DFT results

Crystal & Space group & System & Theory & Remark & Change in rigid work of separation per Zr atom relative to the pure crystal [eV] & Ideal cleavage strength (rigid separation, estimated at the opening where the r2SCAN stress peaks) [GPa] & Relative change in maximum cleavage stress with respect to the pristine crystal, estimated at the separation where the r²SCAN traction peaks [%] \\
\hline
copper & Fm$\bar{3}$m & (111) cleavage through a layer of substitutional Zr on Cu sites, Γ_Zr = 4.52 nm⁻² (1 per 4 primitive 2D cells), cell charge q = 0, cleaved between atomic planes spaced by 2.06 Å & r2SCAN+rVV10 on r2SCAN geometries & not checked against measurements & -0.46 & 21.5 & -10.5 \\